DFT results

At the vdW-DF-cx level, AcAgOTe (P4/nmm) (remark: without LO-TO splitting) shows an ω_max(Γ) of 389 cm⁻¹.
According to GGA-PBEsol, Zn2LaSi2 (P4/mmm) (remark: without LO-TO splitting) has an ω_max(Γ) of 425 cm⁻¹.
According to r2SCAN meta-GGA, Au2CdGeTe4 (I-42m) (on the lattice of Au2CdSiTe4) (remark: without LO-TO splitting) has an ω_max(Γ) of 216 cm⁻¹.
At the GGA-PBEsol level, RuNi7 (Fm-3m) (remark: without LO-TO splitting) shows an ω_max(Γ) of 306 cm⁻¹.
At the DFT-LDA level, GaAlS2Se (Cm) (+1% biaxial strain in the (100) plane) (remark: without LO-TO splitting) shows an ω_max(Γ) of 493 cm⁻¹.
At the BEEF-vdW level, IrRhAl2 (Cmme) (remark: without LO-TO splitting) shows an ω_max(Γ) of 400 cm⁻¹.
At the GGA-PBEsol level, TiNbPtAl3 (Amm2) (remark: without LO-TO splitting) shows an ω_max(Γ) of 366 cm⁻¹.
At the optB88-vdW level, InBi (P4/nmm) (remark: without LO-TO splitting) shows an ω_max(Γ) of 111 cm⁻¹.